Computed values

formula	symmetry	case	functional	remark	result
orthorhombic intermetallic Pd5Au2Ag	Pbam, no. 55	neutral Ag antisite on the Au site, 32-atom cell	r²SCAN+SOC	-	density of states within about 0.4 eV of the Fermi level 0.980 states/eV per atom
hexagonal intermetallic Mg4IrPtSn2	P-6m2, no. 187	substitutional Mn on the Ir site, 1 in 4	PBEsol+SOC	-	density of states within about 0.4 eV of the Fermi level 0.313 states/eV per atom; largest spin moment on one atom 2.779 μB; largest orbital moment on one atom, in size 0.032 μB
hexagonal intermetallic SrAg3Al2	P6/mmm, no. 191	-	DFT-HSE06	-	density of states within about 0.4 eV of the Fermi level 0.384 states/eV per atom
cubic intermetallic Zr6InAl	Pm-3, no. 200	substitutional Ga on the Al site, 1 in 4	DFT-r2SCAN	-	density of states within about 0.4 eV of the Fermi level 1.059 states/eV per atom
tetragonal intermetallic MnAu5Cu	P4/mmm, no. 123	neutral Cu antisite on the Au site (11-fold site), 28-atom cell	DFT-PBEsol	-	density of states within about 0.4 eV of the Fermi level 0.326 states/eV per atom; spin polarisation near the Fermi level -22.22 %; net spin moment of the cell 18.64 μB; largest spin moment on one atom 4.237 μB
monoclinic YRh2PtB (yttrium rhodium platinum boride)	P2/m, no. 10	-	HISS	-	density of states within about 0.4 eV of the Fermi level 0.050 states/eV per atom
monoclinic ScHf5N6 (scandium hafnium nitride)	C2/m, no. 12	-	DFT-HSE06	-	density of states within about 0.4 eV of the Fermi level 0.256 states/eV per atom
triclinic CaCu11Si (calcium copper silicide)	P-1, no. 2	neutral H interstitial, 26-atom cell	HISS	-	density of states within about 0.4 eV of the Fermi level 0.217 states/eV per atom
Ti2PdAl8	P4/mmm	neutral Al vacancy (site 1 of 3), 44-atom cell	DFT-r2SCAN	-	density of states within about 0.4 eV of the Fermi level 0.438 states/eV per atom
orthorhombic La2PtNi4Sb3 (lanthanum platinum nickel antimonide)	C222, no. 21	substitutional As on the Sb site (5-fold site), 1 in 9	SOGGA	-	density of states within about 0.4 eV of the Fermi level 0.739 states/eV per atom
trigonal Ba3Au2Zn2P4 (barium gold zinc phosphide)	P-3m1, no. 164	substitutional Hg on the Zn site, 1 in 8	WC	-	density of states within about 0.4 eV of the Fermi level 0.152 states/eV per atom
hexagonal intermetallic Ba3Ga2Al3	P63/mmc, no. 194	substitutional Cu on the Ga site, 1 in 8	DFT-r2SCAN	-	density of states within about 0.4 eV of the Fermi level 0.413 states/eV per atom
orthorhombic intermetallic TaNb2Mo3	Pmma, no. 51	neutral Nb antisite on the Ta site, 24-atom cell	DFT-HSE06	-	density of states within about 0.4 eV of the Fermi level 0.633 states/eV per atom
Mg4PtSn	R-3m	In substituting for Mg (10-fold site), 6.25% In	DFT-r2SCAN	doubtful: the k-mesh, or the interpolation on it, may be too coarse	density of states within about 0.4 eV of the Fermi level 0.347 states/eV per atom
tetragonal Ag2MnAlS4 (silver manganese aluminum sulfide)	I-4, no. 82	-	MS-PBEl	doubtful: the average over energy may be far from the value at the Fermi level itself, and can even change the other way	density of states within about 0.4 eV of the Fermi level 0.333 states/eV per atom
triclinic intermetallic Mg5Pt4Zn4	P-1, no. 2	-	TASK	-	density of states within about 0.4 eV of the Fermi level 0.263 states/eV per atom
MgY2Zn3	P-3m1	-	DFT-PBEsol	-	density of states within about 0.4 eV of the Fermi level 0.524 states/eV per atom
tetragonal intermetallic Ti5InGa2	I4/mcm, no. 140	-	r²SCAN+D3(BJ)-ATM	-	density of states within about 0.4 eV of the Fermi level 1.178 states/eV per atom
triclinic La3Pt3Ge (lanthanum platinum germanide)	P-1, no. 2	-	HSE12	-	density of states within about 0.4 eV of the Fermi level 0.561 states/eV per atom
cubic intermetallic Hf2MoPt	Fm-3m, no. 225	substitutional Zn on the Pt site, 1 in 8	DFT-r2SCAN	-	density of states within about 0.4 eV of the Fermi level 0.398 states/eV per atom
hexagonal Y2NiGe3 (yttrium nickel germanide)	P6/mmm, no. 191	neutral missing Ge atom, 24-atom cell	HISS	-	density of states within about 0.4 eV of the Fermi level 0.318 states/eV per atom
Al2C	P-3m1	Sn substituting for Al, 1 in 18	DFT-PBEsol	-	density of states within about 0.4 eV of the Fermi level 0.148 states/eV per atom
Heusler TaCo2Al	-	substitutional As on the Co site, 1 in 16	OFR2	-	density of states within about 0.4 eV of the Fermi level 0.357 states/eV per atom; spin polarisation near the Fermi level 15.38 %; net spin moment of the cell 16 μB; largest spin moment on one atom 1.168 μB
monoclinic Hf1 Pt1 Se3 Te1	C2/m, no. 12	-	HSE06+D3(BJ)	-	density of states within about 0.4 eV of the Fermi level 0.089 states/eV per atom